We ran PET-OMat-S+D3(BJ) (machine-learned potential) on Ga<sub>4</sub>In<sub>2</sub>TeS<sub>3</sub>Se<sub>2</sub> in Cm and found that its shear modulus (Hill average) is 14.65 GPa, its Young's modulus (Hill average) is 36.19 GPa, its highest zone-centre vibration of the computed cell is 320.0 cm⁻¹, its energy of mixing from InGa2Te2Se and InGa2S2Se in the Cm structure is 8.926 meV/atom and its Poisson's ratio (Hill average) is 0.235.
When the N<sub>i</sub><sup>0</sup> defect in Ti<sub>3</sub>GeN in Cmcm (30-atom simulation cell) is calculated with HSE06, the density of states within about 0.4 eV of the Fermi level is 0.374 states/eV per atom.